Compound	System	Theory	Remark	Result
amorphous multicomponent oxide with In, Ga and Zn cations in a mole ratio of 10:1:1	In atom (bonded to 6 O; 3.60 Å from the defect) at an O vacancy (charge +2; the missing O was bonded to 4 In; nearest metals In at 2.3 Å, In at 2.5 Å, In at 2.5 Å, In at 3.1 Å and In at 3.6 Å)	r2SCAN	such values missed their lab check, which had only other elements; a learned potential made the glass	¹¹⁵In quadrupole coupling C_Q (eQV_zz/h) -190 MHz; asymmetry ηQ of the quadrupole coupling tensor 0.28
hydroxylated α-Al2O3(0001), with 15.3 bridging OH per nm²	C atom (in C4H10AlO3; bonded to 2 H, C and Al; one of 2 alike) of the adsorbed product of the step O-AlEt2* + O3 → O-AlEt(CH2CH2-OOOH)* (earlier: AlEt3 monomer binds at O-H and loses Et as C2H6), coverage 0.73 per nm²	r2SCAN+rVV10	the product may have lower forms	bonded C–H distance 1.10 Å; carbon–carbon bond length 1.54 Å; bonded C–Al distance 2.01 Å; height h above the top non-H atom of the adsorbate-free slab 2.7 Å
substitutional F on the O site in amorphous Ga-Zn-O (Ga:Zn = 5:1)	site: O, original coordination: 3 Ga (1.85, 1.86, 1.96 Å), Fermi level: CBM, reference states: ½F2 and ½O2	r2SCAN	a learned potential made the glass; not checked against measurements; one site in one model; may include the glass's own relaxation; includes a lasting rearrangement of the glass	formation energy in charge state +1 -0.48 eV
Br/Rh(111) with 1.3 Br atoms nm⁻² adsorbed on the originally clean surface	reaction Br(g) → Br(surface), cell area 0.75 nm²	RPBE//r2SCAN+rVV10	r2SCAN+rVV10 missed its lab check; its electronic state is in doubt; r2SCAN+rVV10's magnetism here may be an artefact	mean differential reaction energy over the range from zero to this coverage -2.70 eV
H3PO4-mediated Si–O bond scission in the SiO2 model cluster Si(OH)F2-OSiH3 in water	microsolvated with 1 extra H2O, 1 mol·L⁻¹ etchant, associative (via adduct)	LC-ωPBE-D3(BJ)/SMD//B3LYP-D4	this method missed its lab check	ΔG‡(25 °C, largest rise from reactants or any earlier minimum) 54.4 kJ/mol; log10 of the Eyring rate constant per bond (s⁻¹) at 25 °C and 1 M etchant 3.3
nonpolar orthorhombic Pbcn Hf0.5Zr0.5O2 co-doped with 3.12% Sc on the cation sublattice and 1.56% H on the anion sublattice	zero stress, one Zr16Hf15ScO63H special quasirandom structure (SQS)	HSE06 on r2SCAN+rVV10 geometries	not checked against measurements	energy above the polar orthorhombic phase (Pca2_1) 28.3 meV per formula unit
the reaction Si2Cl6* → 2 SiCl3* on Si-terminated C54-TiSi2(111) precovered with 8.8 Si per nm²	1.36 nm² cell	optB88-vdW//rev-vdW-DF2	the same calculation in rev-vdW-DF2 missed its lab check on clean surfaces' barriers; DFT didn't follow the whole path	activation barrier relative to the adsorbed reactant 1.05 eV; activation barrier for the back reaction starting from separately adsorbed products 2.05 eV; transition-state energy relative to the gas-phase reactant 0.34 eV
NH2/NH-terminated β-Si3N4(0001) with 6.0 NH2 nm⁻² and 6.0 NH nm⁻²	C atom (in C6H18N3Si; bonded to 3 H and N; one of 6 alike) of the adsorbed product of the step N-H* + SiH(NMe2)3 → N-Si(NMe2)3* + H2, adsorption density 0.67 nm⁻²	r2SCAN on r2SCAN+rVV10 geometries	the product may have lower forms	Q_Bader of C (ground state) 0.38 e; Bader charge of C with the core hole (hole charge included) -0.74 e; core-hole-induced increase in the adsorbate's Bader electron count (overestimates CT) 0.09; range of initial-state C 1s core-level shifts among like atoms (max − min) 0.43 eV